{"compound": "PtTeO", "space_group": "P4/mmm", "method": "HSE06", "calculated energy gap [eV]": 0.0}
{"compound": "Nb2Ag", "space_group": "Fmmm", "system": "constrained to the Mo2Ag lattice", "method": "PBEsol", "calculated energy gap [eV]": 0.0}
{"compound": "Mn5Al", "space_group": "Cmmm", "method": "PBEsol", "volume [Å3/atom]": 11}
{"compound": "CuZr", "space_group": "Pm-3m", "system": "uniaxial strain ε = +4.5% along [111]", "method": "PBEsol", "remark": "without LO-TO splitting", "top zone-centre optical mode [cm-1]": 170}
{"compound": "CoFe5", "space_group": "Amm2", "system": "uniaxial strain ε = +0.8% along [100]", "method": "PBEsol", "remark": "doubtful", "a [Å]": 3.896, "cell length b [Å]": 2.418, "c lattice constant [Å]": 12.67, "ρ [g/cm^3]": 9.406, "avg. NN distance r_NN [Å]": 2.395, "minimum distance from Co to its nearest neighbors [Å]": 2.401}
{"compound": "calcium carbide", "space_group": "P-1", "method": "PBEsol", "calculated lowest direct bandgap [eV]": 2.344}
{"compound": "TiCo4Al3", "space_group": "I4/mmm", "system": "at 3 GPa", "method": "MGGAC", "N(E) within ~0.2 eV of E_F [states/eV per atom]": 0.484, "spin polarization near the Fermi level [%]": 64.31, "largest on-site spin moment [μ_B]": 0.571}
{"compound": "cubic calcium manganite", "method": "SCAN+rVV10", "remark": "not the ground state", "largest on-site spin moment [μ_B]": 2.540, "measured": "CaMnO3 (orthorhombic perovskite, Pnma): ordered moment 2.75 μB (for Mn)"}
{"compound": "BeZn2Se2Te", "space_group": "P3m1", "method": "SCAN", "calculated energy gap [eV]": 1.1}
{"compound": "GaIn4As2Sb3", "space_group": "I-4m2", "method": "HSE06", "calculated lowest direct bandgap [eV]": 0.207}
{"compound": "NbTe", "space_group": "P63/mmc", "system": "+1% biaxial strain in the (11-20) plane", "method": "TPSS", "N(E) within ~0.2 eV of E_F [states/eV per atom]": 0.496, "mean Fermi velocity ⟨v_F⟩ [10⁵ m/s]": 3.813}
{"compound": "CdHgTiSe4", "space_group": "I-4", "method": "PET-MAD-S 1.6 (machine-learned potential)", "volume [Å3/atom]": 28}
{"compound": "FePb2C6As6", "space_group": "P-31m", "method": "r²SCAN", "N(E) within ~0.4 eV of E_F [states/eV per atom]": 0.454}
{"compound": "BaAl2Zr2O8", "space_group": "P-3", "method": "SevenNet-l3i5 (machine-learned potential)", "remark": "without LO-TO splitting", "top zone-centre optical mode [cm-1]": 921}
{"compound": "potassium hexachlorocadmate", "space_group": "R-3c", "system": "-1.5% biaxial strain parallel to (0001)", "method": "GW (G₀W₀@r²SCAN)", "calculated energy gap [eV]": 6.9}
{"compound": "Mg2Pb3GeSn2Te8", "space_group": "C2/m", "method": "vdW-DF2", "calculated lowest direct bandgap [eV]": 0.295}
{"compound": "Zr2ScFe2Cu", "space_group": "I4mm", "method": "r²SCAN", "a [Å]": 4.437, "c lattice constant [Å]": 19.59, "ρ [g/cm^3]": 6.936, "avg. NN distance r_NN [Å]": 2.709, "minimum distance from Sc to its nearest neighbors [Å]": 2.720, "longest Sc–neighbour distance in the first coordination sphere [Å]": 3.484}
{"compound": "C12H10Cl2CdN2O4", "space_group": "P-1", "method": "DD-r²SCANH", "calculated energy gap [eV]": 5.5}
{"compound": "Mn6Al5Ge", "space_group": "Cmmm", "method": "PET-OMat-S (machine-learned potential)", "enthalpy of formation [eV atom⁻¹]": -0.2}
{"compound": "Mo3WO12", "space_group": "Cm", "method": "SCAN+rVV10", "remark": "doubtful: it includes the strain energy of another functional's geometry", "enthalpy of formation [eV atom⁻¹]": -2.1}
{"compound": "MnIr3", "space_group": "Cmcm", "method": "HSE06", "calculated energy gap [eV]": 0.0}
{"compound": "Li2RhGa", "space_group": "F-43m", "system": "+2.4% biaxial strain parallel to (001), zero out-of-plane strain", "method": "MACE-MPA-0 (machine-learned potential)", "energy relative to the unstrained structure [meV per atom]": 7.612, "direction-averaged in-plane stress σ_ip (positive for tension) [GPa]": 3.561}
{"compound": "Sc6CuAuAl4", "space_group": "I4/mmm", "method": "LDA", "N(E) within ~0.4 eV of E_F [states/eV per atom]": 0.741}
{"compound": "silver aluminum telluride", "space_group": "Pna21", "method": "PBEsol", "remark": "doubtful", "mean clamped-ion dielectric constant": 8.821, "directionally averaged long-wavelength refractive index": 2.970}
{"compound": "Sn3HfO8", "space_group": "C222", "method": "PBEsol", "G_VRH [GPa]": 47.48, "Young's modulus (Voigt–Reuss–Hill average) [GPa]": 129.8, "VRH Poisson's ratio": 0.367, "polycrystalline longitudinal sound velocity [km s⁻¹]": 5.833, "shear sound speed (polycrystalline) [km s⁻¹]": 2.677}
{"compound": "LiBGeO4", "space_group": "I-4", "system": "-0.5% biaxial strain parallel to (110)", "method": "PBEsol+D3(BJ)", "calculated energy gap [eV]": 4.7}
{"compound": "lanthanum yttrium oxide", "space_group": "R-3", "system": "-0.75% biaxial strain parallel to (11-20)", "method": "HSE06", "calculated lowest direct bandgap [eV]": 5.933, "energy relative to the unstrained structure [meV per atom]": 1.009, "direction-averaged in-plane stress σ_ip (positive for tension) [GPa]": -1.374}
{"compound": "CsYMnCl6", "space_group": "P312", "method": "LDA", "largest on-site spin moment [μ_B]": 4.303}
{"compound": "BaNi2Sb2", "space_group": "I4/mmm", "method": "SevenNet-0 (machine-learned potential)", "lowest optical-branch frequency at the BZ center (negative for an imaginary mode) [cm-1]": -49.68}
{"compound": "BiCrCl6", "space_group": "C2", "system": "on the lattice of BiCrBr6", "method": "LAK", "conduction-band effective mass [m_0]": 2.70}
{"compound": "Ni3Fe", "space_group": "I4/mmm", "system": "constrained to the Ni3Sn lattice", "method": "LDA", "N(E) within ~0.2 eV of E_F [states/eV per atom]": 1.182, "mean Fermi velocity ⟨v_F⟩ [10⁵ m/s]": 2.190, "spin polarization near the Fermi level [%]": -68.28, "largest on-site spin moment [μ_B]": 2.867, "measured": "unstrained Ni3Fe (Cu3Au type (L1_2), Pm-3m): ordered moment 2.97 μB (for Fe, 298 K, neutron diffraction and magnetization)"}
{"compound": "Ir3Ni2", "space_group": "I4/mmm", "method": "PET-OMat-S (machine-learned potential)", "volume [Å3/atom]": 13}